Computed values

amorphous hafnium lanthanum oxynitride (Hf0.61La0.39O0.921N0.589) / r2SCAN+rVV10 (remark: a learned potential made the glass; this method failed its lab check; its conductivities tend to be low) / κ at room temperature in the Allen-Feldman model: 0.744 W m⁻¹ K⁻¹ / α(300 K): 0.337 mm²/s